At the r2SCAN level, a potassium interstitial in beta-Si<sub>3</sub>N<sub>4</sub> (remark: this charge state isn't settled) shows a distance from the K atom to its nearest neighbour, N (charge -1) of 2.50 Å. According to HSE06, interstitial K in wurtzite AlN in P63mc (remark: this charge state isn't settled) has a distance from the K atom to its nearest neighbour, N (charge +1) of 2.16 Å and a distance from the K atom to its nearest neighbour, N (charge -1) of 2.23 Å. At the DD-RSH-CAM level, substitutional potassium on the gallium site in GaN shows a distance from the K atom to its nearest neighbour, N (charge -2) of 2.35 Å and a displacement of the K atom from the lattice site (charge -2) of 0.23 Å.